PBEsol + harmonic transition-state theory on rescaled r2SCAN geometries and vibrations run on CW₂ (P3̄1m), migration of the fluorine interstitial, transport along [001], the axis of lowest mobility (remark: not checked against measurements; most of the impurity would be trapped at vacancies, so a measured diffusivity would be lower; reaching this path from the most stable site may cost more) finished: log10 diffusivity (m²/s, T = 100 °C) = -38.5, log10 diffusivity (m²/s, T = 400 °C) = -24.4, log10 diffusivity (m²/s, T = 800 °C) = -17.9, Arrhenius activation energy Ea of diffusion at 400 °C = 2.35 eV, log10 of the diffusion pre-exponential factor D0 (m²/s) at 400 °C = -6.9
DFT-r2SCAN run on migration of Ar atoms through the bulk rhodium lattice (remark: this method missed its lab check) finished: energy barrier for migration of the pair formed by Ar on a Rh site and a Rh vacancy = 2.35 eV
RPBE on r2SCAN geometries run on In substituted at the Ru position in non-crystalline Ru₅₀Ti₅₀, sample mean, one value per site (remark: not checked against measurements; a learned potential made the glass; sites were chosen for an easy hop of the host's atom) finished: binding energy with an adjacent ruthenium vacancy, positive when binding is favorable = 0.17 eV
r2SCAN+rVV10//rev-vdW-DF2 run on SiIN(C(CH3)(NCH(CH3)2))(CH(CH3)2) adsorbed on Co/Si-terminated CoSi2(110) (remark: the same calculation in rev-vdW-DF2 missed its lab check) finished: formation energy, gas references CH₄, NH₃, SiH₄, HI and H₂ = 4.61 eV
DFT-PBEsol run on polar orthorhombic (Pca21) ZrO2 with Y on 6.25% of the cation sites and V on 6.25% of the cation sites, stress-free, one quasi-random Zr28Y2V2O64 cell, single domain, axis 1 the long one and 3 along the polarization as counted from fluorite (remark: not checked against measurements) finished: elastic stiffness C44 = 67 GPa, elastic stiffness C55 = 58 GPa, elastic stiffness C66 = 71 GPa
r2SCAN with semicore states run on amorphous Ga-Zn oxide (Ga:Zn = 2:1), Ga atom (bonded to 4 O at 1.80 to 1.90 Å) (the higher in coupling of 2 such), defect-free, quenched sample 5 (remark: such values missed their lab check; a learned potential made the glass; the sign means little, as η is near 1) finished: quadrupole interaction constant C_Q of the ⁷¹Ga nucleus = 24.8 MHz
r2SCAN+rVV10 run on acetylacetone (enol) adsorbed on β-Si3N4(10-10) with 4.5 NH2 and 4.5 NH per nm², undissociated, 0.76 molecules/nm² (remark: at best metastable, as a reacted form is lower in r2SCAN+rVV10) finished: shortest donor-H-to-acceptor distance in N-H···O hydrogen bonds from the surface = 2.13 Å, largest Δr(O–H) upon adsorption = -0.012 Å
DD-PBE0 on HSE06 geometries run on monoclinic hafnium oxide, Tc substituting for Hf, charge +1, spin 1, about C1 symmetry, nucleus: Hf with 7 O at 2.03 to 2.24 Å, 3.41 Å from the atom with the most spin finished: Voronoi spin population of the atom = 0.004 electrons
RPBE//r2SCAN+rVV10 run on (OH + H)/Ge(100)-(2×1) (one pair on each dimer, every OH on the same side of the row), etch step (*Ge)2(*GeH)Ge(OH) + HCl(g) → (*Ge)(*GeH)GeCl(OH) + *GeH (HCl breaking the Ge-Ge back bond), at the Ge (initially O 1.80 Å, Ge 2.44/2.45/2.52 Å) where the 2.45 Å bond breaks, 1.28 nm² cell area (remark: r2SCAN+rVV10 missed its lab check on barriers; a higher saddle may lie on the way; a lower path may exist; the saddle covers only a later part of the step) finished: saddle-point energy relative to the separated-reactant asymptote = 2.00 eV
r2SCAN molecular dynamics run on reconstructed a-SiO₂ surface with free OH groups, further modified with 5.5 HF per nm², recoil ejection of SiF2(OH) from the surface, single 14.24 eV recoil event, entire SiF₂(OH) fragment knocked perpendicularly away from the surface, initially held by 1 Si–O bond with its Si atom 1.40 Å lower than the highest atom, lateral cell area 1.45 nm², 0 K (remark: a learned potential made the glass) finished: force pulling the SiF₂(OH) fragment back toward the surface at 10.3 fs = 5.21 eV/Å, force pulling the SiF₂(OH) fragment back toward the surface at 19.3 fs = 5.62 eV/Å, force pulling the SiF₂(OH) fragment back toward the surface at 31.3 fs = 5.66 eV/Å, force pulling the SiF₂(OH) fragment back toward the surface at 44.8 fs = 5.10 eV/Å, force pulling the SiF₂(OH) fragment back toward the surface at 62.8 fs = 3.43 eV/Å, force pulling the SiF₂(OH) fragment back toward the surface at 91.3 fs = 1.44 eV/Å
RPBE run on B diffusion along the (112̄1)[11̄00] symmetric tilt grain boundary in hcp Ru (remark: the same calculation in r2SCAN missed its lab check) finished: segregation energy, E_seg, with respect to the most stable bulk site in Ru (negative for attraction) = -0.32 eV
r2SCAN+rVV10 + harmonic transition-state theory on rescaled r2SCAN geometries and vibrations run on NiSi₂ (Fm3̄m), migration of the carbon interstitial, p(CH₄) = p(H₂) = 1 bar, assuming a dilute solution and no compound formation (remark: not checked against measurements) finished: common logarithm of the permeability coefficient in atoms per metre per second at 100 °C = -37.5, common logarithm of the permeability coefficient in atoms per metre per second at 400 °C = -8.2, common logarithm of the permeability coefficient in atoms per metre per second at 800 °C = 5.6
binary-encounter-Bethe (BEB) theory on G0W0 levels//ωB97X-D3(BJ) run on gaseous H2O, name: water (remark: not checked against measurements) finished: incident electron energy at maximum ionization cross section = 94 eV
harmonic transition-state theory on r2SCAN+rVV10//rev-vdW-DF2 run on SiH₂I₂* → SiHI₂* + H* on a RuSi(110) slab (CsCl type, Ru/Si-terminated) with a preadsorbed Si coverage of 14.4 nm⁻², simulation cell of 0.97 nm² in the surface plane (remark: the same calculation in rev-vdW-DF2 missed its lab check on clean surfaces' barriers; the surface itself rearranges) finished: log10 of the forward rate constant in s⁻¹ at 200 °C = 6.2, log10 of the forward rate constant in s⁻¹ at 300 °C = 7.3, log10 of the forward rate constant in s⁻¹ at 400 °C = 8.1, base-10 logarithm of the per-site reverse rate constant in s⁻¹ at 300 °C and unit coverages = 3.1, log10 of the reactive sticking probability at 300 °C = -5.1
DFT-r2SCAN run on O vacancy near the interface of the (001) face of monoclinic ZrO₂ on amorphous SiO₂, 0.8 Å into the monoclinic ZrO2 from interface 2, at a site bonded to 2 Zr, Fermi level at the VBM of monoclinic ZrO2, against O2 molecules (remark: one site in one model; not checked against measurements) finished: defect formation energy in charge state +2 = -0.05 eV, defect formation energy in charge state +1 = 2.92 eV, defect formation energy in charge state 0 = 6.59 eV, defect formation energy in charge state -1 = 10.83 eV
optB88-vdW//rev-vdW-DF2 run on the reaction Si2H6* → 2 SiH3* on Si-terminated IrSi(011) (axes b < a < c) precovered with 5.1 F per nm², 1.57 nm² cell (remark: the same calculation in rev-vdW-DF2 missed its lab check on clean surfaces' barriers; an adsorbed state may be short-lived; it may split as it lands; only an estimate, as no saddle converged; further bonds break past the saddle) finished: activation energy from the adsorbed reactant = 0.74 eV